Computed values

Crystal; Space group; Case; Method; Result
Ta₅AuS; #216; -; r2SCAN meta-GGA; "density 15.24 g/cm³; energy above competing phases -6 meV/atom; cohesive energy 6.98 eV/atom; states at Fermi level 0.50 per eV per atom"
Co₂ZnB; #12; -; GGA-PBEsol; "density 8.43 g/cm³; energy above competing phases 25 meV/atom; states at Fermi level 0.81 per eV per atom"
BaRhSn4; Cmcm; -; r2SCAN+rVV10; "density 7.74 g/cm³; energy above competing phases 31 meV/atom; cohesive energy 4.20 eV/atom; states at Fermi level 0.40 per eV per atom"
V13Mo26C26Cl; R-3; no spin; r2SCAN meta-GGA; "density 7.94 g/cm³; cohesive energy 6.34 eV/atom; states at Fermi level 0.467 per eV per atom"